Simulation summary

compound  case  method  remark  energy above the bulk rutile polymorph (P42/mnm) plus free NH₃ at 0 K [meV per cation]
unsupported 10-cation-layer slab model of the rutile (P42/mnm) TiO₂ (001) surface  2×2 surface unit cell, area 84 Å², NH₃ adsorbed on both sides, 4 on each  r²SCAN+rVV10  not checked against measurements; these methods wrongly put other TiO2 phases below rutile  189.1